- CsLaPt4 (R-3m), (0001) surface, another cut: r²SCAN+rVV10 surface energy 0.51 J/m2
- CdTe:As (N_As = 10^17.4 cm⁻³, T_growth = 560 °C, anion share = 0.2): our DFT code (r²SCAN) log10 of the holes per cm³ 17.32, log10 of the compensating charge per cm³ 12.54, supersaturation -0.619 eV
- BaCaPt (P4/nmm, tetragonal): r²SCAN+rVV10 magnetic moment 0.00 μB/atom
- Li2CeN2 (01-11) (P-3m1, trigonal): r²SCAN+rVV10 surface energy 0.94 J/m2
- Ag3Sb (Pmmn), (102) surface: r²SCAN work function 4.24 eV
- ScOF (Fddd): r²SCAN calculated band gap 5.29 eV
- Ru3OsSi2 (P4/mmm, tetragonal): r²SCAN calculated band gap 0.00 eV
- CsYRu4As4 (001) (P4/mmm, tetragonal): GGA-PBE surface energy 0.25 J/m2
- aluminum oxybromide (Pca2_1, orthorhombic): r²SCAN+rVV10 volume 19.9 Å³/atom
- Sr3NdNi4 (R-3m, rhombohedral): r²SCAN density 4.82 g/cm³, energy above competing phases 47 meV/atom, states at Fermi level 0.69 per eV per atom
- ErNiSi3 (Cmmm, orthorhombic): r²SCAN (remark: 4f moments left out) magnetic moment 0.00 μB/atom
- Pb2InBr5 (I4/mcm, tetragonal), hydrogen interstitial defect: r²SCAN+rVV10, against HSE06's band edges defect's donor level, below the conduction-band bottom 1.39 eV, interstitial hydrogen's acceptor level above the valence-band top 1.88 eV, defect's deepest level, from the nearer band edge 1.39 eV
- NbIBr (F-43m, cubic): r²SCAN formation energy -0.75 eV/atom
- ZnInIO6 (P321, trigonal): G0W0 from r²SCAN calculated band gap by G0W0 3.48 eV
- TbCoGe3 (131) (Cmmm, orthorhombic): PET-MAD adsorption energy of whole CH4 by a learned potential, which relaxed the structures -0.39 eV, energy of CH4's fragments side by side by a learned potential, which relaxed the structures -0.58 eV
- TiNbN2 (R-3m, rhombohedral): r²SCAN magnetic moment 0.00 μB/atom
- LiLaSn (Pnma, orthorhombic): GGA-PBEsol volume 25.6 Å³/atom
- cation-first AlIn3As4/AlGaAsSb interface with AlGaAsSb under +0.7% strain: our DFT code (PBE) (remark: positive if it keeps its carrier in the second material) valence band offset 0.352 eV, conduction band offset -0.331 eV
- Ge3SiO8 (P2_1/c, monoclinic): HSE calculated least direct gap 4.34 eV
- SnS, doped with 10^19.4 cm⁻³ Na, grown at 700 °C with anion share 1 and 10^−4 bar of hydrogen, annealed at 350 °C: VASP (PBEsol) (remark: hydrogen from H2 or its compound with the anion, whichever gives it the lower chemical potential) log10 of the holes per cm³ 20.16, acceptor level 0.00140 eV, supersaturation -0.447 eV
- Zn2GaAl3O8 (R-3m, rhombohedral): r²SCAN volume 9.6 Å³/atom
- HoRuGa3 (Pm-3m, cubic): r²SCAN formation energy -0.64 eV/atom
- Ta3O4F7 (C2/m, monoclinic): r²SCAN+rVV10 formation energy -3.32 eV/atom
- TaO2F (P4/mmm), (102) surface: r²SCAN+rVV10 surface energy 0.80 J/m2